{"formula": "elementary step AlH3* + ScI3* → AlH3I* + ScI2* on Al/Sc-terminated Al3Sc(111)", "xc": "r2SCAN+rVV10//rev-vdW-DF2", "remark": "the same calculation in rev-vdW-DF2 missed its lab check; the barrier may be too low, as DFT didn't follow the whole path", "E_TS − E_IS, with the reactants adsorbed separately as the initial state [eV]": 1.46}
{"formula": "Si46N32C26H28 model of a-SiCN:H at 21 at% H", "case": "one HF molecule", "xc": "transition-state theory on r2SCAN on r2SCAN+rVV10 geometries", "remark": "not checked against measurements; the glass is a bond-switching model; may hold only below about 10^-1 Pa; for the intact gas, which may also react with the glass; may be too low, as a cell with no path isn't counted; uncertain by an order of magnitude or more; a real film may be far more permeable; in some cells the gas reacts beyond the saddle, or one of the path's saddles is unconfirmed, so the barrier may be too low", "log10 P (P in mol m⁻¹ s⁻¹ Pa⁻¹, dilute gas, 25 °C, median of 3 cells)": -23.8}
{"formula": "bond-breaking step HCOOH* → CHOH* + O* on chlorine-precovered molybdenum (110), 5.3 Cl nm⁻²", "case": "in-plane cell area 1.12 nm²", "xc": "RPBE//rev-vdW-DF2", "remark": "the barrier may be too high, as the path starts above the reactants' lowest state; the layer rearranges into a higher form than its reference, and a lower one may exist", "transition-state energy relative to the separately adsorbed products [eV]": 1.19, "transition-state energy relative to that on the clean surface, both referenced to the gas phase [eV]": 0.59}
{"formula": "aluminium", "sg": "Fm-3m", "case": "freestanding 1.13-nm-thick (110)-oriented thin film, thickness 8 ML, temperature 300 K, current direction [001]", "xc": "r2SCAN", "remark": "not checked against measurements", "ballistic conductance normalised to width [G₀/nm]": 18.7, "ballistic Landauer conductance per cross-sectional area G/A [×10¹⁵ S/m²]": 1.28, "ballistic conductance per area normalized to the bulk value": 0.868, "CRTA conductivity divided by the bulk value at identical τ": 0.748}
{"formula": "gaseous NiCl(NH2)⁺", "case": "doublet, cation of: amidochloronickel", "xc": "ωB97X-D3(BJ)", "remark": "a ground state's spin is unsure", "Ni–Cl interatomic distance [angstrom]": 2.028, "Ni–N interatomic distance [angstrom]": 1.930, "Cl–Ni–N interatomic angle [°]": 172}
{"formula": "amorphous 1:2:1 indium-gallium-zinc oxide", "case": "O atom (bonded to 1 In and 2 Zn at 1.89 to 1.98 Å), pristine structure from quench run 2", "xc": "r2SCAN", "remark": "such values missed their lab check; a learned potential made the glass", "¹⁷O quadrupolar coupling constant C_Q [MHz]": 5.34, "electric field gradient asymmetry parameter": 0.83}
{"formula": "reaction in water with reactants H2SO4 and SiF(OH)2(OSiH3) and products SiF(OH)2(OS(O)2(OH)) and SiH3(OH)", "case": "1 molar in pure water, molecules treated as undissociated, explicit solvent omitted", "xc": "ωB97M-V/SMD//B3LYP-D4", "remark": "checked against only a few measurements", "ΔG at 25 °C [kJ/mol]": 29.2, "Δ_rE (electronic) [kJ/mol]": 27.2}
{"formula": "amorphous InGaZnO4 (cooled at 270 K/ps)", "case": "O atom (bonded to 1 Ga and 3 Zn at 1.83 to 2.15 Å), defect-free, quenched sample 8", "xc": "r2SCAN", "remark": "such values missed their lab check; a learned potential made the glass", "¹⁷O quadrupolar coupling constant C_Q [MHz]": -3.16, "electric field gradient asymmetry parameter": 0.62}
{"formula": "a single Fe adatom on monolayer MoS2", "case": "unreacted with the surface", "xc": "r2SCAN+rVV10", "remark": "this method missed its lab check", "E_bind vs. free atom (> 0 if bound) [eV]": 2.07}
{"formula": "bulk ZnO", "sg": "P63mc", "case": "etch reaction ZnO(s) + 2 HCl(g) + DME(g) → ZnCl2(DME)(g) + H2O(g) (DME = 1,2-dimethoxyethane)", "xc": "ωB97M-V//r2SCAN+rVV10", "remark": "only r2SCAN+rVV10 has a lab check's verdict", "overall energy of reaction per atom etched [eV]": -1.13}
{"formula": "C11b moly disilicide", "case": "In_Si defect", "xc": "r2SCAN", "remark": "not checked against measurements", "algebraically smallest eigenvalue of P_ij, the elastic dipole tensor (positive if the crystal expands) [eV]": 9.3, "intermediate principal elastic dipole component (sign convention: positive = expansive) [eV]": 9.3, "elastic dipole tensor, max. principal value (> 0 for expansion) [eV]": 19.5}
{"formula": "Ne + Nb system (two neutral atoms in free space)", "case": "spin treatment: unrestricted, state: lowest found", "xc": "scalar-relativistic r2SCAN", "N↑ − N↓ at 1.1 Å separation": 1, "N↑ − N↓ at 1.2 Å separation": 1, "N↑ − N↓ at 1.3 Å separation": 3, "N↑ − N↓ at 1.4 Å separation": 5, "N↑ − N↓ at 1.5 Å separation": 5, "N↑ − N↓ at 1.6 Å separation": 5}
{"formula": "the transition state of the gas-phase ligand exchange SiH(CH3)3 + SiH2Cl2 → SiHCl(CH3)2 + SiH2ClCH3", "case": "singlet path", "xc": "ωB97X-D3(BJ)", "d(Si–C) of the forming bond [angstrom]": 1.98, "Mayer bond order between the bond-forming Si and C atoms": 0.78}
{"formula": "reaction Ru(C2H5)Cp(CO)2* → Ru(cyclo[CCHCHCHCH])(C2H5)(CO)2* + H* on Ru(10-15) precovered with 8.9 NH per nm²", "case": "in-plane cell area 1.69 nm²", "xc": "rev-vdW-DF2", "remark": "this method missed its lab check on clean surfaces' barriers; it binds differently on the clean surface", "transition-state energy relative to that on the clean surface, both referenced to the gas phase [eV]": 2.60}
{"formula": "Si2N2O", "sg": "Cmc21", "case": "Al on Si's site next to a vacancy of N, charge -1, spin 1/2, about C1 symmetry, nucleus: Si with 1 O at 1.65 Å and 2 N at 1.74 to 1.77 Å, 2.99 Å from the atom with the most spin", "xc": "DD-PBE0 on HSE06 geometries", "remark": "the isotropic part lacks core polarization", "²⁹Si Fermi contact term [MHz]": -646, "²⁹Si dipolar hyperfine coupling T (A∥ = a_iso + 2T) [MHz]": -32.8}
{"formula": "quartz (silicon dioxide)", "sg": "P3221", "case": "O_i defect, charge -1, spin 1/2, about C1 symmetry, nucleus: O with 2 Si at 1.70 to 1.82 Å, part of the defect and with the most spin", "xc": "HSE06", "principal component of A(¹⁷O) with the smallest absolute value [MHz]": 76.3, "intermediate-magnitude principal value of the ¹⁷O hyperfine tensor [MHz]": 77.0, "¹⁷O HFC principal value A_ii (greatest in magnitude) [MHz]": -199, "core contribution to the ¹⁷O Fermi contact term [MHz]": 78.9}
{"formula": "elemental silicon", "case": "nearest-neighbor N_i–Sb_Si pair, M_tot = 0 μ_B at q = +2, M_tot = 1 μ_B at q = +1", "xc": "HISS", "mass-weighted lattice relaxation ΔQ between the +2 and +1 charge states [amu^½ Å]": 1.71, "maximum displacement of any atom between the q = +2 and q = +1 geometries [angstrom]": 0.29}
{"formula": "a-Ga2O3", "case": "Ga atom (with a share of the trapped electrons; neighbours O at 1.97, 1.99, 1.99, 2.11 and 2.24 Å; nearest metal Ga at 2.67 Å; 1.61 Å from the defect) at an O vacancy (charge 0; the missing O was bonded to 3 Ga; nearest metals Ga at 1.5 Å, Ga at 1.6 Å, Ga at 2.2 Å, Ga at 3.4 Å and Ga at 3.5 Å)", "xc": "r2SCAN", "remark": "a learned potential made the glass", "additional s electron count in the atom's sphere compared with its defect-free value": 0.05}
{"formula": "an isolated pair of neutral Rb and I atoms", "case": "lowest electronic state found, relative to the separate atoms", "xc": "scalar-relativistic MP2", "remark": "not checked against measurements", "V(r = 1.5 Å) [eV]": 43.59, "V(r = 1.6 Å) [eV]": 31.35, "V(r = 1.8 Å) [eV]": 16.14, "V(r = 2 Å) [eV]": 7.279, "V(r = 2.2 Å) [eV]": 2.099, "V(r = 2.4 Å) [eV]": -0.821}
{"formula": "phosphosilicate glass (PSG) with P:Si = 1:8 (Si32P4O74 model)", "case": "one CO molecule, transition-state structure in a ring of 9 Si, 1 P and 10 O atoms at the bottleneck of a single cell, with a closest contact of 2.46 Å (C–O), centered 2.22 Å from the nearest atom in the unperturbed amorphous network", "xc": "r2SCAN+rVV10", "remark": "the glass is a bond-switching model", "QTAIM charge of the molecule [e]": -0.03, "internuclear distance of the molecule's bond [angstrom]": 1.139, "largest shift in position of a host atom [angstrom]": 0.76, "E_strain (glass) [eV]": 0.47}
{"formula": "polar orthorhombic (Pca21) HfO2 with Be on 3.12% of the cation sites and compensating vacancies on 1.56% of the O sites", "case": "(001) film at -2% biaxial strain, one quasi-random Hf31BeO63 cell", "xc": "r2SCAN+rVV10", "mean atomic charge of Be from Bader analysis [e]": 1.76, "mean atomic charge of Hf from Bader analysis [e]": 2.72, "mean atomic charge of O from Bader analysis [e]": -1.37}
{"formula": "formation of MoNCl3* and H* from Mo(NH)Cl3* on the Mo/N-terminated β-Mo2N(001) slab", "xc": "harmonic transition-state theory on RPBE//rev-vdW-DF2", "remark": "the program warned about an electronic state", "log10(k_1/s⁻¹), forward step, T = 200 °C": 3.4, "log10(k_1/s⁻¹), forward step, T = 300 °C": 5.1, "log10(k_1/s⁻¹), forward step, T = 400 °C": 6.3}
{"formula": "elementary step SiH2OC(CH3)(CHC(CH3)(O))(ads) → acac(ads) + SiH2(ads) on the Ni(111) surface", "case": "acac: acetylacetonate", "xc": "rev-vdW-DF2", "remark": "the saddle has no imaginary mode on a rigid slab", "r(O···Si) of the scissile bond in the transition structure [angstrom]": 2.52, "q_ads(TS), net Bader charge [e]": -0.48, "zero-point energy correction to the forward activation energy [eV]": -0.04}
{"formula": "gas-phase dissociation TaCl4(NHMe)⁻ → TaCl4 + NHMe⁻", "xc": "ωB97M-V//ωB97X-D3(BJ)", "remark": "not checked against measurements", "energy of dissociation at 0 K [eV]": 5.25}